Calculated properties

formula; symmetry; case; functional; remark; result
cubic RhSi (rhodium monosilicide); P213, cubic; suspended 1.06 nm diameter [100]-oriented nanowire, 32 atoms/cell, cell formula Rh16Si16; PBEsol on rescaled r2SCAN geometries; not checked against measurements; "E − E_bulk per atom at 0 K 0.586 eV per atom; (E − E_bulk)/A at 0 K (A the nominal surface area) 1.94 J m⁻²"
Al(N(CH3)2)3* + ScBr3* → Al(N(CH3)2)3Br* + ScBr2* on the Al/Sc-terminated Al3Sc(111) surface; -; -; harmonic transition-state theory on rev-vdW-DF2; this method missed its lab check on barriers; "log10 of the forward rate constant in s⁻¹ at 200 °C, per site at unit coverages -1.0; log10 of the forward rate constant in s⁻¹ at 300 °C, per site at unit coverages 1.3; log10 of the forward rate constant in s⁻¹ at 400 °C, per site at unit coverages 3.0; log10 of the reverse rate coefficient in s⁻¹ per surface site at 300 °C, for unit coverages of the reacting species 11.3"
F_O in low-density a-InGaZnO4 (5.24 g/cm³); -; mean value over the sites; r2SCAN; "a learned potential made the glass; not checked against measurements"; "ΔE_rxn of O vacancy filling (½F2 reference, charge 0 → +1, E_F = E_C, negative when favored) -4.54 eV; ΔE_rxn of O vacancy filling (½F2 reference, charge +2 → +1, E_F = E_C, negative when favored) -4.56 eV"
D023 zirconium trialuminide; I4/mmm, tetragonal; crystal structure from r2SCAN; LAK; -; "Sharvin conductance per unit area through the (001) plane 0.296 ×10¹⁵ S/m²; Sharvin conductance per unit area through the (100) plane 0.432 ×10¹⁵ S/m²; Sharvin conductance per unit area through the (110) plane 0.430 ×10¹⁵ S/m²; Sharvin conductance per unit area through the (101) plane 0.429 ×10¹⁵ S/m²; Sharvin conductance per unit area through the (111) plane 0.427 ×10¹⁵ S/m²"
interstitial H at the coincidence interface of Si-terminated NiSi2(111) with Ti-terminated TiN(111); -; one solute atom per 0.88 nm², matched at 7:12 surface cells, rotated by 10.9°, TiN strained by -2.8% and -2.8%; r2SCAN; "this method missed its lab check; an idealized interface, with no sites tried inside the TiN; the conductor would break within itself first"; "change in ideal work of separation per segregant atom, Rice-Wang thermodynamic model, segregant on the NiSi2 fracture surface (negative if embrittling) -0.06 eV; change in ideal work of separation per unit area on solute segregation, solute remaining on the NiSi2 surface -0.01 J m⁻²"
α-quartz silicon(IV) oxide; -; P–Mg complex (PSi–MgSi), charge 0, spin 1/2, about C1 symmetry, nucleus: Mg with 4 O at 1.83 to 1.99 Å, part of the defect, 1.99 Å from the atom with the most spin; HSE06; HSE06, which gave the structure, may spread the hole too far; "C_Q(²⁵Mg) -15.8 MHz; η_Q 0.84; ∫(ρ↑ − ρ↓) dV over the atom's Voronoi cell -0.008 electrons; PAW-sphere s spin population of the atom -0.001 electrons; p-projected spin magnetization within the atom's PAW sphere -0.002 electrons; N_d↑ − N_d↓ in the atom's PAW sphere -0.001 electrons"
reaction Ru(cyclo[C(CH2CH2)CHCHCHCH])(dmpd)* → Ru(dmpd)* + cyclo[C(CH2CH2)CHCHCHCH]* on Ru(10-11); -; dmpd: 2,4-dimethylpentadienyl; rev-vdW-DF2; -; "length of the breaking Ru-C bond in the transition state 2.50 angstrom; absolute value of the transition-state imaginary frequency, frozen slab 198 cm^-1; q_Bader(ads) at the TS -0.95 e; zero-point energy correction to the forward activation energy -0.02 eV"
clean TiN(100) surface; -; "reaction [C6H6N]* + MoO2Br2 → Br* + [C6H6N]MoO2Br at a full inhibitor layer of aniline (bound by aniline → C6H6N* + ½ H2; 4.5 per nm²), 1.78 nm² of surface per supercell"; r2SCAN+rVV10; "not checked against measurements; in the adsorbed product the ligand only bridges to the surface; other bonds change too"; E(adsorbed products) − E(separated reactants) 0.05 eV
Al self-diffusion (bulk); -; -; PBEsol; the same calculation in r2SCAN missed its lab check; "migration barrier of the Al vacancy 0.63 eV; migration barrier of the Al self-interstitial 0.11 eV"
[Ir(NH3)2(H2O)4]⁴⁺ ion in water; -; octahedral structure, 2S + 1 = 2; ωB97M-V/SMD//B3LYP-D4 with no outer waters; -; "Ir IAO atomic charge 1.74 e; mean IAO charge per ammine ligand 0.46 e; mean IAO fragment charge per aquo ligand 0.34 e; most positive IAO partial charge among the hydrogen atoms 0.489 e; integrated spin density on Ir 0.84"
gas-phase reaction TeMe(NH2) → TeMe + NH2; -; -; a collision-limit estimate on ωB97M-V//PBE0-D3(BJ); "not checked against measurements; spin-orbit coupling is treated only roughly"; "upper limit of log10 k∞ (k∞ in s⁻¹) at 200 °C -6.1; upper limit of log10 k∞ (k∞ in s⁻¹) at 300 °C -2.0; upper limit of log10 k∞ (k∞ in s⁻¹) at 400 °C 0.9"
amorphous In-Ga-Zn oxide (In:Ga:Zn = 1:2:1); -; "In atom (with a share of the trapped electrons; neighbours O at 2.10, 2.30, 2.37 and 2.59 Å; nearest metal In at 2.76 Å; 1.81 Å from the defect) at an O vacancy (charge 0; the missing O was bonded to 3 In; nearest metals In at 1.8 Å, In at 2.0 Å, In at 2.6 Å, Ga at 3.4 Å and Ga at 4.0 Å)"; r2SCAN; "not checked against measurements; a learned potential made the glass; includes a lasting rearrangement of the glass; with the core hole its sign may differ"; "initial-state In 1s core-level binding energy shift relative to the In average in the defect-free film 0.20 eV; initial-state contribution to the In 1s binding energy shift, referenced to the same atom with no defect present 0.08 eV"
C36 TaZn2; P63/mmc; -; optB88-vdW//rev-vdW-DF2; not checked against measurements; E_f -0.07 eV per atom
t-ZrO2 (112) slab in vacuum (P42/nmc, 8 cation layers); -; 3 adsorbed HCl per face per 37 Å² surface unit cell, indices based on a 3.6 × 3.6 × 5.2 Å unit cell; one-shot HSE06 on r2SCAN+rVV10 orbitals and geometries; not checked against measurements; parent-crystal ΔE vs. bulk monoclinic (P21/c) 96.6 meV per cation
SbCl2 + I⁺ + 2e⁻ channel in the electron ionization of gas-phase SbCl2I; -; -; r2SCAN-D4//ωB97X-D3(BJ); not checked against measurements; minimum energy thermochemically required for the reaction at 0 K 12.55 eV
Si30C10O55H30 model of organosilicate glass (SiCOH) with a methyl-to-silicon ratio of 1:3; -; one CH4 molecule, at the bottleneck of one simulation cell, centered 1.69 Å from the nearest atom of the unperturbed glass, shortest guest–host contact H···H 1.99 Å; r2SCAN+rVV10; "the glass is a bond-switching model; a lower path may be missing"; "jump length across the barrier 2.7 angstrom; maximum net host-atom displacement Δr_max for the jump 2.0 angstrom; ΔE‡ for that one hop from the shallower to the deeper site (coarser settings) 0.08 eV; single-jump E_a from the more stable side (coarser settings) 0.46 eV"
amorphous oxide with a metal composition of In:Ga:Zn = 1:3:6; -; "O atom (bonded to 2 Ga and 1 Zn; to 1 In, 2 Ga and 1 Zn without the defect; 3.60 Å from the defect) at interstitial H (charge +1; as a hydroxyl; nearest metals Ga at 2.3 Å, Zn at 2.5 Å, In at 2.6 Å, In at 2.9 Å and Ga at 2.9 Å)"; LAK on r2SCAN geometries; "such values missed their lab check; a learned potential made the glass"; ¹⁷O quadrupole coupling C_Q (eQV_zz/h) 4.05 MHz
amorphous In-Zn-O with In:Zn = 2:1; -; "O atom (bonded to 3 In and 1 Zn; 3.28 Å from the defect) at interstitial H (charge +1; as a hydroxyl; nearest metals In at 2.6 Å, Zn at 2.6 Å, In at 2.7 Å, In at 3.1 Å and In at 3.2 Å)"; LAK on r2SCAN geometries; "such values missed their lab check; a learned potential made the glass; includes a lasting rearrangement of the glass"; ¹⁷O quadrupole coupling C_Q (eQV_zz/h) 3.05 MHz
clean NiAl(110) surface; -; "reaction Hf(NMe2)4 → C8H23HfN4* + H* (by C-H scission; Hf(NMe2)4 = tetrakis(dimethylamido)hafnium), 0.92 nm² of surface per supercell"; rev-vdW-DF2//r2SCAN+rVV10; "r2SCAN+rVV10 missed its lab check on barriers; crowded by its periodic images"; "barrier height measured from the adsorbed state 1.01 eV; apparent barrier (transition state vs. separated reactants) -1.13 eV"
gaseous SiCl(OH)3⁺; -; doublet, cation of: chlorotrihydroxysilane; ωB97X-D3(BJ); -; "Si-Cl internuclear distance 2.114 angstrom; shortest center-to-ligand Si-O distance 1.577 angstrom; longest Si–O distance from the central atom to a ligand 1.665 angstrom; narrowest Cl–Si–O angle 79 deg; largest angle subtended at Si by Cl and O 115 deg; minimum bond angle θ(O–Si–O) 114 deg"
Si–Cl bond-breaking reaction of SiH3-Cl with water in the aqueous phase; -; +3 explicit H2O, pure H2O, associative; PBE0-D3(BJ)/SMD//B3LYP-D4; "this method missed its lab check; the change with temperature is unreliable"; "log10 of the Eyring rate constant per bond (s⁻¹) in pure water at 80 °C 9.0; log10 of the Eyring rate constant per bond (s⁻¹) in pure water at 160 °C 8.6"
tetragonal Pt5TlSi; P4/mmm, tetragonal; crystal structure from r2SCAN; r2SCAN + Boltzmann transport with a constant mean free path; not checked against measurements; "transverse orbital magnetoresistance Δρ/ρ at Bλ = 100 T nm (averaged over three axes) 1.6 %; transverse orbital magnetoresistance Δρ/ρ at Bλ = 1000 T nm (averaged over three axes) 42 %; three-axis-averaged longitudinal orbital magnetoresistance at Bλ = 100 T·nm 0.46 %; three-axis-averaged longitudinal orbital magnetoresistance at Bλ = 1000 T·nm 12 %"
amorphous Si3N4 with 4.3 NH2 and 4.3 NH per 100 Å² of surface; -; "RuO4 adsorbed on a full inhibitor layer of 2,2,6,6-tetramethyl-3,5-heptanedione (enol) (bound by Hthd + NH2* → C11H19O2* + NH3; 1.7 per nm²), 1.16 nm² of surface per supercell"; rev-vdW-DF2//r2SCAN+rVV10; "not checked against measurements; its electronic state is in doubt; one patch of a glass that a learned potential made; the slab has a lower form"; non-dissociative adsorption energy (negative if bound) -0.50 eV
the reaction TiI4* + AlH2* → AlH2I* + TiI3* on Al-terminated Al3Ti(110); -; -; harmonic transition-state theory on optB88-vdW//rev-vdW-DF2; the same calculation in rev-vdW-DF2 missed its lab check on barriers; "log10 of the forward rate constant in s⁻¹ at 200 °C, per site at unit coverages 10.0; log10 of the forward rate constant in s⁻¹ at 300 °C, per site at unit coverages 10.5; log10 of the forward rate constant in s⁻¹ at 400 °C, per site at unit coverages 10.9; log10 of the reverse rate coefficient in s⁻¹ per surface site at 300 °C, for unit coverages of the reacting species 8.4"